DFT results

Within r2SCAN, Ca$_2$Pd$_4$CuSb$_3$ in P$\bar{4}$m2 is found to have a formation energy per atom of -0.70 eV/atom.
Within r2SCAN, La$_2$RuSn$_2$ in C2/m is found to have a formation energy per atom of -0.67 eV/atom.
AgPdO(PO$_4$) in P$\bar{1}$ was studied in r2SCAN, where its formation energy per atom equals -1.21 eV/atom.
WFe$_2$ in P6$_3$/mmc was studied in r2SCAN, where its formation energy per atom equals 0.13 eV/atom.